Computed values

crystal	symmetry	case	method	surface energy [J/m^2]
LaCuSi	P63/mmc, no. 194	(10-12) surface plane	PBEsol	1.13